| Compound | System | Method | Remark | Log10 of the equilibrium fractional coverage by the intact molecule, ignoring reactions (250 °C) |
|---|---|---|---|---|
| amorphous SiO2 with 4.1 OH per 100 Å² of surface | N,N-dimethylaniline adsorbed, cell footprint 1.45 nm², gas pressure set to 10 Pa | transition-state theory on r2SCAN+rVV10 | not checked against measurements; one patch of a glass that a learned potential made; the slab has a lower form | -3.8 |